Relaxed structures from a DFT study of an ordered monolayer of the carboxylic acid C5H10O2 (R-COOH → RCOO* + H*, R = butyl, H* on a surface anion) on bare wurtzite ZnO(10-10)

They can include metastable forms, forms that only their symmetry keeps from distorting, and reference structures, such as a clean host or a free molecule. Many lattices were held, and may come from another functional. Learned potentials proposed many of the starting structures, and made any amorphous part.

A slab (15 C, 30 H, 38 O and 32 Zn atoms), relaxed in rev-vdW-DF2 with the first 32 atoms held:
115
Lattice="-6.4513 5.1962 0 -6.4513 -5.1962 0 0 0 36" pbc="T T F"
O -8.066 -3.225 1
O -4.84 -3.225 1
O -8.066 1.972 1
O -4.84 1.971 1
Zn -11.295 0.163 1.344
Zn -8.07 0.163 1.344
Zn -4.844 0.163 1.344
Zn -1.618 0.163 1.344
Zn -6.453 -2.618 1.815
Zn -9.678 2.578 1.815
Zn -6.453 2.578 1.815
Zn -3.227 2.578 1.815
O -9.682 -0.655 1.964
O -6.457 -0.655 1.964
O -3.231 -0.655 1.964
O -6.457 4.541 1.964
O -6.449 -3.255 3.765
O -9.674 1.941 3.765
O -6.449 1.941 3.765
O -3.223 1.941 3.765
Zn -9.678 -0.017 3.878
Zn -6.452 -0.017 3.878
Zn -3.227 -0.017 3.878
Zn -6.452 5.179 3.878
Zn -8.061 -2.64 4.675
Zn -4.836 -2.64 4.675
Zn -8.061 2.556 4.675
Zn -4.836 2.556 4.675
O -11.29 -0.666 4.758
O -8.065 -0.666 4.758
O -4.839 -0.666 4.758
O -1.613 -0.666 4.758
O -8.066 -3.241 6.614
O -4.838 -3.246 6.604
Zn -11.288 -0.031 6.649
Zn -4.838 -0.031 6.642
Zn -1.617 -0.024 6.639
O -8.073 1.931 6.581
O -4.808 1.95 6.591
Zn -8.065 -0.058 6.661
Zn -6.449 2.551 7.521
Zn -6.448 -2.656 7.606
O -9.692 -0.652 7.617
O -6.432 -0.673 7.592
O -3.226 -0.679 7.593
Zn -9.67 2.518 7.595
Zn -3.219 2.56 7.62
O -6.459 4.544 7.6
Zn -3.202 -0.03 9.432
O -6.438 1.922 9.379
O -6.446 -3.266 9.515
Zn -9.611 -0.07 9.534
Zn -6.533 -0.055 9.481
O -9.657 1.934 9.504
O -3.216 1.931 9.532
Zn -6.47 5.159 9.473
O -11.306 -0.713 10.423
O -8.05 -0.677 10.429
O -4.824 -0.688 10.431
O -1.624 -0.75 10.392
Zn -4.873 2.487 10.438
Zn -4.836 -2.747 10.499
Zn -8.015 2.428 10.476
Zn -8.056 -2.59 10.564
H -1.815 -0.388 11.371
H -11.339 -0.347 11.411
H -4.796 -0.343 11.352
O -5.261 1.728 12.224
O -7.522 2.028 12.334
O -4.534 -2.904 12.4
O -7.936 -3.078 12.454
O -2.294 0.01 12.672
O -11.397 0.097 12.807
C -6.386 1.77 12.847
C -1.93 1.129 13.14
C -11.09 1.267 13.172
C -6.358 1.538 14.34
H -8.14 -1.738 14.631
H -4.05 -1.551 14.608
H -7.112 0.77 14.591
H -5.364 1.162 14.628
C -1.971 1.317 14.645
C -10.789 1.505 14.637
H -5.981 3.637 14.725
H -9.826 -2.234 14.773
H -9.708 1.297 14.764
H -7.69 3.189 14.772
H -5.718 -2.049 14.913
H -7.409 -4.135 15.013
C -8.803 -2.476 15.117
H -2.649 0.554 15.061
C -6.681 2.854 15.073
C -4.665 -2.29 15.151
H -11.318 0.73 15.218
C -8.713 -2.346 16.638
C -6.596 2.715 16.593
C -4.439 -2.174 16.66
H -8.494 -0.177 16.694
H -4.208 -0.006 16.736
H -3.382 -2.402 16.891
H -10.167 -0.741 16.885
H -7.282 1.915 16.929
H -5.58 2.382 16.876
H -7.678 -2.573 16.959
H -5.869 -0.567 17.022
H -6.238 4.824 17.032
C -9.12 -0.964 17.146
H -1.501 -0.839 17.077
H -2.899 2.081 17.114
H -5.034 -2.95 17.178
C -4.808 -0.799 17.213
C -6.932 4.017 17.321
H -9.021 -0.885 18.24
H -4.641 -0.736 18.3
H -6.869 3.898 18.414

A slab (15 C, 30 H, 38 O and 32 Zn atoms), relaxed in rev-vdW-DF2 with the first 32 atoms held:
115
Lattice="-9.677 5.1962 0 -3.2257 -5.1962 0 0 0 36" pbc="T T F"
O -4.84 -3.225 1
O -11.292 1.971 1
O -8.066 1.971 1
O -4.84 1.972 1
Zn -11.295 0.163 1.344
Zn -8.07 0.163 1.344
Zn -4.844 0.163 1.344
Zn -1.618 0.163 1.344
Zn -6.453 -2.618 1.815
Zn -3.227 -2.618 1.815
Zn -9.678 2.578 1.815
Zn -6.453 2.578 1.815
O -9.682 -0.655 1.964
O -6.457 -0.655 1.964
O -3.231 -0.655 1.964
O -9.682 4.541 1.964
O -6.449 -3.256 3.765
O -3.223 -3.256 3.765
O -9.674 1.941 3.765
O -6.449 1.941 3.765
Zn -9.678 -0.017 3.878
Zn -6.452 -0.017 3.878
Zn -3.227 -0.017 3.878
Zn -9.678 5.179 3.878
Zn -4.836 -2.64 4.675
Zn -11.287 2.556 4.675
Zn -8.061 2.556 4.675
Zn -4.836 2.556 4.675
O -11.29 -0.666 4.758
O -8.065 -0.666 4.758
O -4.839 -0.666 4.758
O -1.613 -0.666 4.758
O -4.844 -3.25 6.582
Zn -11.306 -0.026 6.64
Zn -8.068 -0.039 6.639
Zn -4.836 -0.032 6.65
O -8.066 1.943 6.612
O -11.275 1.952 6.592
O -4.844 1.954 6.608
Zn -1.615 -0.037 6.656
Zn -6.444 -2.675 7.601
Zn -3.227 -2.63 7.552
O -9.689 -0.67 7.585
O -6.458 -0.672 7.592
O -3.233 -0.641 7.614
Zn -6.455 2.535 7.603
Zn -9.681 2.551 7.607
O -9.67 4.529 7.599
O -3.223 -3.279 9.401
Zn -9.689 -0.002 9.415
Zn -6.454 -0.035 9.445
O -6.425 -3.265 9.5
Zn -3.144 -0.065 9.537
Zn -0.1 -0.049 9.488
O -6.448 1.945 9.528
O -9.675 1.956 9.53
O -11.28 -0.678 10.415
O -8.086 -0.707 10.355
O -4.856 -0.721 10.384
Zn -4.8 -2.732 10.489
Zn -1.676 -2.602 10.484
O -1.599 -0.697 10.481
Zn -4.828 2.474 10.53
Zn -8.08 2.484 10.556
H -8.221 -0.319 11.311
H -4.957 -0.334 11.342
H -11.265 -0.236 11.3
O -11.706 1.491 12.129
O -4.245 -3.215 12.318
O -4.213 2.263 12.357
O -7.854 2.339 12.474
O -8.612 0.212 12.64
C -3.176 -3.782 12.71
O -5.159 0.239 12.7
C -4.462 1.223 13.078
C -8.12 1.258 13.137
H -0.526 -0.396 13.6
C -3.288 -4.645 13.946
H -10.994 -0.356 14.109
H -2.818 -0.662 14.318
H -6.212 -3.331 14.475
C -3.877 1.215 14.477
H -4.04 -4.171 14.598
H -6.682 -0.529 14.62
C -7.815 1.303 14.62
C -11.679 0.26 14.717
H -6.994 2.023 14.773
H -4.472 -0.817 14.898
H -11.148 1.209 14.919
C -3.566 -0.193 14.987
H -8.362 -0.725 15.105
H -8.701 1.737 15.122
H -4.615 1.707 15.14
C -7.486 -0.065 15.217
H -9.323 3.82 15.828
C -12.001 -0.44 16.041
H -1.926 -2.075 16.255
H -10.077 -1.417 16.366
C -3.057 -0.219 16.427
H -2.168 0.433 16.522
H -12.699 0.192 16.621
H -5.999 -1.871 16.737
C -7.071 0.028 16.685
H -3.59 -2.293 16.844
H -6.175 0.671 16.771
C -2.708 -1.632 16.894
C -10.773 -0.745 16.894
H -10.222 0.179 17.137
H -3.823 0.217 17.095
H -7.682 -1.975 17.299
C -6.781 -1.339 17.304
H -7.863 0.538 17.265
H -7.825 3.967 17.843
H -2.339 -1.643 17.932
H -6.44 -1.252 18.348

A slab (15 C, 30 H, 38 O and 32 Zn atoms), relaxed in rev-vdW-DF2 with the first 32 atoms held:
115
Lattice="12.9026 0 0 0 5.1962 0 0 0 36" pbc="T T F"
O 1.611 1.972 1
O 4.837 1.972 1
O 8.062 1.972 1
O 11.288 1.972 1
Zn 1.607 0.163 1.344
Zn 4.833 0.163 1.344
Zn 8.059 0.163 1.344
Zn 11.284 0.163 1.344
Zn 3.224 2.578 1.815
Zn 6.45 2.578 1.815
Zn 9.675 2.578 1.815
Zn 12.901 2.578 1.815
O 3.22 4.541 1.964
O 6.446 4.541 1.964
O 9.671 4.541 1.964
O 12.897 4.541 1.964
O 0.003 1.941 3.765
O 3.228 1.941 3.765
O 6.454 1.941 3.765
O 9.68 1.941 3.765
Zn -0.001 5.179 3.878
Zn 3.225 5.179 3.878
Zn 6.45 5.179 3.878
Zn 9.676 5.179 3.878
Zn 1.616 2.556 4.675
Zn 4.841 2.556 4.675
Zn 8.067 2.556 4.675
Zn 11.293 2.556 4.675
O 1.612 4.53 4.758
O 4.838 4.53 4.758
O 8.064 4.53 4.758
O 11.289 4.53 4.758
O 4.857 1.949 6.606
O 8.045 1.936 6.58
O 11.301 1.94 6.586
O 1.615 1.955 6.602
Zn 4.849 5.164 6.641
Zn 8.059 5.156 6.642
Zn 1.595 5.167 6.654
Zn 11.318 5.152 6.661
Zn 6.473 2.519 7.617
Zn 9.671 2.533 7.555
Zn 3.233 2.553 7.566
Zn 12.893 2.556 7.595
O 3.234 4.545 7.6
O 6.446 4.515 7.623
O 9.67 4.52 7.552
O 0.021 4.546 7.651
O 9.62 1.911 9.412
Zn 9.767 5.142 9.428
Zn 3.202 5.194 9.443
O 6.49 1.912 9.523
O 12.864 1.933 9.483
O 3.25 1.966 9.473
Zn 6.479 5.144 9.469
Zn 12.81 5.15 9.591
Zn 1.57 2.48 10.433
Zn 11.217 2.589 10.425
O 8.078 4.412 10.416
O 1.637 4.526 10.435
O 4.821 4.494 10.442
O 11.245 4.5 10.441
Zn 4.853 2.485 10.525
Zn 8.094 2.419 10.634
H 4.823 4.936 11.337
H 8.191 4.893 11.284
H 1.831 4.574 11.441
O 8.775 1.141 12.068
O 4.944 1.372 12.172
O 1.663 1.944 12.288
O 10.895 1.9 12.276
O 6.586 2.857 12.49
C 9.969 1.09 12.572
C 5.944 1.841 12.871
O 2.443 3.99 12.874
H 10.397 4.272 12.914
C 2.196 2.779 13.128
C 10.242 5.168 13.547
H 6.717 0.108 13.785
H 12.344 0.401 13.8
C 6.292 1.075 14.125
H 9.33 4.976 14.138
H 2.907 1.173 14.315
C 11.467 0.181 14.434
H 8.187 2.028 14.519
C 2.51 2.189 14.489
H 5.347 0.809 14.632
H 11.976 3.295 14.657
H 4.399 3.193 14.823
H 1.539 2.041 15.002
H 11.313 1.07 15.073
C 7.258 1.788 15.065
C 11.751 4.158 15.311
H 6.828 2.762 15.367
C 3.442 3.032 15.354
H 3.01 4.038 15.491
H 0.918 4.68 15.73
H 10.839 3.888 15.879
H 7.944 5.158 16
C 7.579 0.96 16.309
C 0.005 4.4 16.28
H 4.169 1.399 16.579
H 9.569 1.773 16.672
C 3.703 2.393 16.719
H 6.649 0.776 16.879
H 0.232 3.504 16.88
H 12.673 0.025 16.978
H 5.559 3.464 17.144
C 8.617 1.628 17.21
H 2.736 2.203 17.221
H 8.27 2.62 17.545
C 4.586 3.257 17.62
H 4.105 4.228 17.825
H 8.825 1.025 18.107
H 4.784 2.769 18.588

A slab (15 C, 30 H, 38 O and 32 Zn atoms), relaxed in rev-vdW-DF2 with the first 32 atoms held:
115
Lattice="12.9026 0 0 0 5.1962 0 0 0 36" pbc="T T F"
O 1.611 1.972 1
O 4.837 1.972 1
O 8.062 1.972 1
O 11.288 1.972 1
Zn 1.607 0.163 1.344
Zn 4.833 0.163 1.344
Zn 8.059 0.163 1.344
Zn 11.284 0.163 1.344
Zn 3.224 2.578 1.815
Zn 6.45 2.578 1.815
Zn 9.675 2.578 1.815
Zn 12.901 2.578 1.815
O 3.22 4.541 1.964
O 6.446 4.541 1.964
O 9.671 4.541 1.964
O 12.897 4.541 1.964
O 0.003 1.941 3.765
O 3.228 1.941 3.765
O 6.454 1.941 3.765
O 9.68 1.941 3.765
Zn -0.001 5.179 3.878
Zn 3.225 5.179 3.878
Zn 6.45 5.179 3.878
Zn 9.676 5.179 3.878
Zn 1.616 2.556 4.675
Zn 4.841 2.556 4.675
Zn 8.067 2.556 4.675
Zn 11.293 2.556 4.675
O 1.612 4.53 4.758
O 4.838 4.53 4.758
O 8.064 4.53 4.758
O 11.289 4.53 4.758
O 1.637 1.95 6.587
O 4.834 1.956 6.613
O 8.074 1.954 6.615
O 11.278 1.953 6.597
Zn 1.622 5.168 6.643
Zn 4.827 5.173 6.63
Zn 8.098 5.166 6.646
Zn 11.267 5.165 6.65
O 0.005 4.539 7.541
Zn 3.213 2.537 7.614
Zn 6.458 2.543 7.583
Zn 9.692 2.549 7.635
Zn 0.008 2.554 7.566
O 3.242 4.532 7.623
O 6.446 4.533 7.564
O 9.669 4.541 7.637
O 0.062 1.946 9.425
Zn 6.499 5.181 9.385
Zn 12.785 5.179 9.414
O 3.22 1.942 9.528
O 9.703 1.928 9.533
O 6.44 1.951 9.513
Zn 3.205 5.176 9.466
Zn 9.787 5.139 9.565
O 1.569 4.479 10.319
O 4.88 4.542 10.437
O 8.063 4.453 10.357
Zn 8.103 2.443 10.537
Zn 4.834 2.48 10.526
Zn 11.373 2.587 10.475
O 11.335 4.496 10.451
Zn 1.603 2.473 10.639
H 1.5 4.921 11.21
H 7.789 4.814 11.283
H 5.011 4.877 11.355
O 0.92 1.151 12.061
O 11.661 1.789 12.291
O 2.74 3.219 12.36
O 6.97 0.118 12.469
O 4.707 2.121 12.465
O 8.01 2.13 12.458
C 12.641 1.031 12.566
C 7.399 1.159 13.046
C 3.684 2.696 13.014
H 12.727 4.171 13.027
H 10.341 4.789 13.41
C 12.469 5.104 13.563
C 11.092 4.977 14.199
H 0.351 0.028 14.332
C 7.242 1.294 14.545
C 3.62 2.753 14.525
H 1.514 2.29 14.551
H 5.325 0.321 14.734
H 10.812 0.737 14.677
H 11.276 2.896 14.716
H 2.558 0.882 14.788
H 6.896 2.321 14.751
H 3.489 3.815 14.8
H 8.259 1.232 14.974
H 4.567 2.405 14.96
H 6.7 4.444 14.965
C 2.43 1.947 15.063
C 6.328 0.261 15.194
H 8.898 3.633 15.22
C 11.058 3.849 15.231
C 9.714 3.755 15.949
H 11.868 4.002 15.97
H 9.514 4.67 16.532
H 0.135 1.559 16.611
C 2.255 2.077 16.575
H 9.677 2.901 16.645
C 6.23 0.456 16.708
H 2.107 3.142 16.831
H 1.223 0.18 16.891
H 5.906 1.492 16.922
H 4.252 4.771 16.985
C 1.077 1.254 17.097
H 3.185 1.768 17.088
H 7.238 0.359 17.152
H 5.593 3.63 17.218
C 5.274 4.672 17.385
H 0.95 1.371 18.184
H 5.225 4.836 18.472

A slab (10 C, 20 H, 28 O and 24 Zn atoms), relaxed in rev-vdW-DF2 with the first 24 atoms held:
82
Lattice="9.677 0 0 0 5.1962 0 0 0 36" pbc="T T F"
O 1.611 1.972 1
O 4.837 1.972 1
O 8.062 1.972 1
Zn 1.607 0.163 1.344
Zn 4.833 0.163 1.344
Zn 8.059 0.163 1.344
Zn 3.224 2.578 1.815
Zn 6.45 2.578 1.815
Zn 9.676 2.578 1.815
O 3.22 4.541 1.964
O 6.446 4.541 1.964
O 9.671 4.541 1.964
O 0.003 1.941 3.765
O 3.228 1.941 3.765
O 6.454 1.941 3.765
Zn -0.001 5.179 3.878
Zn 3.225 5.179 3.878
Zn 6.45 5.179 3.878
Zn 1.616 2.556 4.675
Zn 4.841 2.556 4.675
Zn 8.067 2.556 4.675
O 1.612 4.53 4.758
O 4.838 4.53 4.758
O 8.064 4.53 4.758
O 4.823 1.942 6.582
O 8.084 1.95 6.596
O 1.618 1.951 6.614
Zn 4.83 5.161 6.639
Zn 1.604 5.163 6.651
Zn 8.081 5.161 6.65
Zn 3.239 2.521 7.605
Zn 6.447 2.545 7.554
Zn 0.003 2.554 7.612
O 0.014 4.547 7.631
O 3.221 4.518 7.613
O 6.443 4.533 7.558
O 6.405 1.929 9.416
Zn 6.538 5.157 9.433
O 3.264 1.919 9.517
O 9.675 1.957 9.523
Zn 3.23 5.15 9.454
Zn 9.557 5.173 9.529
Zn 7.997 2.604 10.429
O 4.849 4.439 10.41
O 1.597 4.496 10.446
O 8.025 4.517 10.442
Zn 1.62 2.481 10.511
Zn 4.862 2.441 10.615
H 1.633 4.938 11.336
H 4.946 4.911 11.281
O 5.547 1.196 12.08
O 1.736 1.403 12.194
O 7.696 1.885 12.277
O 3.368 2.91 12.467
C 6.73 1.135 12.601
C 2.725 1.907 12.881
H 8.666 4.332 12.937
H 6.223 4.482 13.535
C 6.922 0.123 13.709
H 3.568 0.264 13.896
C 8.354 4.817 13.878
H 9.032 0.478 14.027
C 3.065 1.211 14.178
H 0.42 2.673 14.194
H 6.578 0.613 14.642
H 4.87 2.313 14.595
H 2.12 0.912 14.662
H 7.732 3.026 14.91
C 8.477 3.833 15.04
C 3.941 2.029 15.12
C 0.194 3.216 15.126
H 0.966 3.992 15.262
H 3.43 2.979 15.365
H 0.279 2.505 15.965
H 8.223 4.343 15.989
H 4.745 0.311 16.16
C 4.274 1.28 16.41
H 6.151 2.307 16.835
H 3.336 1.031 16.941
C 5.193 2.08 17.333
H 4.732 3.041 17.614
H 5.418 1.531 18.26

A slab (10 C, 20 H, 28 O and 24 Zn atoms), relaxed in rev-vdW-DF2 with the first 24 atoms held:
82
Lattice="-6.4513 5.1962 0 -3.2257 -5.1962 0 0 0 36" pbc="T T F"
O -4.84 -3.225 1
O -8.066 1.972 1
O -4.84 1.972 1
Zn -8.07 0.163 1.344
Zn -4.844 0.163 1.344
Zn -1.618 0.163 1.344
Zn -3.227 -2.618 1.815
Zn -6.453 2.578 1.815
Zn -3.227 2.578 1.815
O -6.457 -0.655 1.964
O -3.231 -0.655 1.964
O -6.457 4.541 1.964
O -3.223 -3.256 3.765
O -6.449 1.941 3.765
O -3.223 1.941 3.765
Zn -6.452 -0.017 3.878
Zn -3.227 -0.017 3.878
Zn -6.452 5.179 3.878
Zn -4.836 -2.64 4.675
Zn -8.061 2.556 4.675
Zn -4.836 2.556 4.675
O -8.065 -0.666 4.758
O -4.839 -0.666 4.758
O -1.613 -0.666 4.758
O -4.854 -3.247 6.588
Zn -8.067 -0.033 6.645
Zn -4.84 -0.031 6.646
O -8.047 1.949 6.593
O -4.844 1.95 6.612
Zn -1.61 -0.034 6.651
Zn -3.227 -2.623 7.533
O -6.455 -0.675 7.604
O -3.233 -0.633 7.61
Zn -6.453 2.545 7.612
Zn -3.228 2.521 7.61
O -6.442 4.524 7.588
O -3.24 -3.275 9.381
Zn -6.435 -0.017 9.441
Zn -3.146 -0.059 9.528
Zn -0.099 -0.046 9.469
O -6.453 1.946 9.541
O -3.228 1.947 9.534
O -8.064 -0.675 10.406
O -4.849 -0.705 10.405
Zn -4.795 -2.718 10.47
Zn -1.688 -2.598 10.455
O -1.599 -0.697 10.457
Zn -4.849 2.484 10.547
H -8.088 -0.234 11.291
H -4.836 -0.324 11.378
O -8.559 1.503 12.095
O -4.335 -3.263 12.315
O -4.602 2.4 12.475
C -3.235 -3.756 12.717
O -4.743 0.155 12.776
C -4.505 1.324 13.184
H -6.31 4.825 13.801
C -3.224 -4.496 14.039
H -5.848 -2.142 14.422
H -2.261 -1.916 14.423
H -4.213 -4.385 14.508
H -7.581 1.017 14.477
C -4.096 1.479 14.636
H -3.4 0.647 14.849
H -7.449 -1.572 14.885
C -8.556 1.188 14.968
C -3.494 2.814 15.057
H -4.998 1.257 15.236
C -2.252 -2.532 15.343
H -3.236 -2.379 15.822
H -6.605 3.058 15.799
H -8.567 0.571 15.885
C -7.595 3.151 16.276
H -4.822 -0.827 16.435
C -6.312 -2.412 16.534
H -1.283 -0.988 16.554
H -5.587 -3.234 16.691
H -6.433 -0.271 16.934
C -5.709 -1.099 17.027
H -3.968 2.525 17.151
H -7.573 2.562 17.209
H -5.403 -1.162 18.083

A slab (10 C, 20 H, 28 O and 24 Zn atoms), relaxed in rev-vdW-DF2 with the first 24 atoms held:
82
Lattice="-6.4513 5.1962 0 -3.2257 -5.1962 0 0 0 36" pbc="T T F"
O -4.84 -3.225 1
O -8.066 1.972 1
O -4.84 1.972 1
Zn -8.07 0.163 1.344
Zn -4.844 0.163 1.344
Zn -1.618 0.163 1.344
Zn -3.227 -2.618 1.815
Zn -6.453 2.578 1.815
Zn -3.227 2.578 1.815
O -6.457 -0.655 1.964
O -3.231 -0.655 1.964
O -6.457 4.541 1.964
O -3.223 -3.256 3.765
O -6.449 1.941 3.765
O -3.223 1.941 3.765
Zn -6.452 -0.017 3.878
Zn -3.227 -0.017 3.878
Zn -6.452 5.179 3.878
Zn -4.836 -2.64 4.675
Zn -8.061 2.556 4.675
Zn -4.836 2.556 4.675
O -8.065 -0.666 4.758
O -4.839 -0.666 4.758
O -1.613 -0.666 4.758
O -4.819 -3.231 6.61
Zn -8.066 -0.029 6.64
Zn -1.619 -0.016 6.644
O -8.078 1.949 6.582
O -4.837 1.943 6.6
Zn -4.823 -0.046 6.655
Zn -3.203 -2.636 7.62
O -6.46 -0.673 7.573
O -3.205 -0.644 7.632
Zn -6.47 2.547 7.558
Zn -3.219 2.532 7.596
O -6.456 4.541 7.598
Zn -6.37 -0.014 9.434
Zn -0.023 0.002 9.434
O -6.529 1.97 9.443
O -3.179 -3.248 9.517
Zn -3.298 -0.074 9.548
O -3.213 1.92 9.503
O -8.066 -0.71 10.363
Zn -4.87 2.469 10.378
Zn -4.827 -2.565 10.488
O -4.883 -0.653 10.451
O -1.575 -0.713 10.482
Zn -8.072 2.447 10.697
H -7.924 -0.327 11.268
H -1.608 -0.22 11.342
O -7.232 1.105 12.126
O -4.723 -3.722 12.163
O -5.226 2.128 12.286
O -2.928 -2.399 12.416
C -6.064 1.225 12.634
C -3.703 -3.306 12.844
H -6.356 -1.687 13.413
H -4.589 0.005 13.508
C -5.615 0.326 13.761
H -6.807 4.37 13.808
C -6.479 -0.87 14.146
H -7.549 -0.601 14.125
C -3.463 -3.893 14.216
H -1.895 -0.099 14.275
H -8.827 1.325 14.39
C -0.812 -0.084 14.492
H -5.503 1 14.631
H -3.894 -3.168 14.933
H -3.263 1.722 15.229
C -6.095 -1.358 15.549
H -4.994 -1.456 15.606
H -7.173 2.549 15.631
C -0.555 -0.494 15.944
C -3.525 2.519 15.944
H -4.623 2.612 15.948
H -5.918 4.716 16.138
H -2.222 -1.876 16.187
H -6.357 -0.572 16.284
C -7.577 3.33 16.297
H -0.991 0.27 16.615
H -3.214 2.193 16.95
H -7.339 3.045 17.334

A slab (10 C, 20 H, 28 O and 24 Zn atoms), relaxed in rev-vdW-DF2 with the first 24 atoms held:
82
Lattice="-6.4513 5.1962 0 -3.2257 -5.1962 0 0 0 36" pbc="T T F"
O -4.84 -3.225 1
O -8.066 1.972 1
O -4.84 1.972 1
Zn -8.07 0.163 1.344
Zn -4.844 0.163 1.344
Zn -1.618 0.163 1.344
Zn -3.227 -2.618 1.815
Zn -6.453 2.578 1.815
Zn -3.227 2.578 1.815
O -6.457 -0.655 1.964
O -3.231 -0.655 1.964
O -6.457 4.541 1.964
O -3.223 -3.256 3.765
O -6.449 1.941 3.765
O -3.223 1.941 3.765
Zn -6.452 -0.017 3.878
Zn -3.227 -0.017 3.878
Zn -6.452 5.179 3.878
Zn -4.836 -2.64 4.675
Zn -8.061 2.556 4.675
Zn -4.836 2.556 4.675
O -8.065 -0.666 4.758
O -4.839 -0.666 4.758
O -1.613 -0.666 4.758
O -4.847 -3.25 6.613
Zn -4.842 -0.032 6.643
Zn -1.608 -0.036 6.648
O -4.826 1.948 6.591
O -8.077 1.952 6.594
Zn -8.062 -0.032 6.65
Zn -6.447 2.572 7.544
Zn -3.233 -2.678 7.607
O -6.443 -0.671 7.587
O -3.228 -0.681 7.591
Zn -3.234 2.545 7.612
O -6.453 4.564 7.621
Zn -3.214 -0.005 9.419
O -6.457 1.911 9.391
O -3.229 -3.246 9.542
Zn -9.574 -0.054 9.54
Zn -6.545 -0.063 9.47
O -3.244 1.951 9.533
O -4.821 -0.686 10.393
O -1.616 -0.676 10.386
Zn -8.014 2.522 10.435
Zn -4.848 -2.719 10.539
O -8.039 -0.713 10.477
Zn -4.914 2.578 10.507
H -4.851 -0.227 11.272
H -1.672 -0.308 11.366
O -5.364 1.396 12.09
O -7.56 1.952 12.269
O -5.005 -2.811 12.474
C -6.551 1.249 12.588
O -1.834 0.135 12.758
H -8.78 -0.262 13.134
H -6.247 -0.758 13.184
C -1.868 1.315 13.196
C -6.718 0.149 13.61
C -8.155 -0.136 14.034
H -4.651 2.946 14.308
H -6.09 0.411 14.482
H -8.557 0.738 14.579
H -7.144 3.447 14.565
C -2.022 1.52 14.691
H -4.034 0.76 14.808
H -5.493 -2.621 14.889
C -5.017 3.803 14.903
H -2.79 -0.466 15.048
H -4.257 -3.866 15.143
C -3.061 0.574 15.298
C -6.432 3.511 15.404
H -7.555 -1.299 15.765
H -6.472 2.563 15.967
H -6.784 4.308 16.08
C -3.213 0.729 16.809
H -5.265 0 16.942
H -3.471 1.776 17.052
H -4.033 -1.264 17.152
H -2.239 0.534 17.297
C -4.275 -0.212 17.379
H -4.365 -0.114 18.471

A slab (5 C, 10 H, 18 O and 16 Zn atoms), relaxed in rev-vdW-DF2 with the first 16 atoms held:
49
Lattice="-3.2257 5.1962 0 -3.2257 -5.1962 0 0 0 36" pbc="T T F"
O -4.84 1.972 1
O -1.615 1.972 1
Zn -4.844 0.163 1.344
Zn -1.618 0.163 1.344
Zn -3.227 -2.618 1.815
Zn -3.227 2.578 1.815
O -3.231 -0.655 1.964
O -3.231 4.541 1.964
O -3.223 -3.255 3.765
O -3.223 1.941 3.765
Zn -3.227 -0.017 3.878
Zn -3.227 5.179 3.878
Zn -4.836 2.556 4.675
Zn -1.61 2.556 4.675
O -4.839 -0.666 4.758
O -1.613 -0.666 4.758
Zn -4.846 -0.038 6.648
O -4.825 1.946 6.598
O -1.622 1.952 6.596
Zn -1.612 -0.031 6.652
Zn -3.224 -2.624 7.541
O -3.225 -0.632 7.62
Zn -3.221 2.524 7.619
O -3.235 4.512 7.593
O -3.22 -3.271 9.401
Zn -6.361 -0.055 9.465
Zn -3.34 -0.036 9.517
O -3.219 1.952 9.562
O -1.62 -0.671 10.407
Zn -4.879 2.509 10.437
Zn -4.773 -2.603 10.489
O -4.862 -0.692 10.489
H -1.588 -0.215 11.285
O -1.099 1.422 12.107
O -2.158 -3.134 12.301
C -3.147 -3.869 12.622
H -4.2 -0.301 13.052
H -3.487 4.558 13.357
C -6.173 0.269 13.687
C -4.712 -0.049 13.998
H -4.214 0.856 14.391
H -2.501 -1.688 14.472
H -3.484 -4.584 14.593
H -5.009 -2.115 14.558
C -4.564 -1.2 14.993
C -3.103 -1.459 15.366
H -2.659 -0.572 15.848
H -5.146 -0.98 15.907
H -3.003 -2.303 16.067

A slab (5 C, 10 H, 18 O and 16 Zn atoms), relaxed in rev-vdW-DF2 with the first 16 atoms held:
49
Lattice="6.4513 0 0 0 5.1962 0 0 0 36" pbc="T T F"
O 1.611 1.972 1
O 4.837 1.972 1
Zn 1.607 0.163 1.344
Zn 4.833 0.163 1.344
Zn 3.224 2.578 1.815
Zn 6.45 2.578 1.815
O 3.22 4.541 1.964
O 6.446 4.541 1.964
O 0.003 1.941 3.765
O 3.228 1.941 3.765
Zn 3.225 5.179 3.878
Zn 6.45 5.179 3.878
Zn 1.616 2.556 4.675
Zn 4.841 2.556 4.675
O 1.612 4.53 4.758
O 4.838 4.53 4.758
O 1.648 1.943 6.6
O 4.814 1.948 6.592
Zn 4.821 5.164 6.647
Zn 1.634 5.153 6.653
Zn 0.002 2.543 7.52
Zn 3.236 2.542 7.638
O 3.238 4.535 7.643
O 6.443 4.529 7.563
O 6.447 1.914 9.388
Zn 0.083 5.136 9.439
Zn 3.131 5.149 9.537
O 3.248 1.94 9.57
Zn 1.565 2.607 10.424
O 1.582 4.521 10.446
Zn 4.909 2.449 10.494
O 4.842 4.456 10.456
H 4.9 4.933 11.322
O 5.352 1.381 12.144
O 1.087 1.976 12.27
C 0.101 1.274 12.63
H 2.069 4.558 12.878
H 6.079 4.589 13.524
C 0.306 0.242 13.721
C 1.753 4.965 13.855
H 3.627 2.894 14.016
H 2.406 0.635 14.058
H 6.397 0.696 14.666
H 1.232 3.075 14.765
C 1.935 3.909 14.943
C 3.365 3.366 14.978
H 4.089 4.176 15.166
H 3.496 2.609 15.769
H 1.671 4.337 15.928
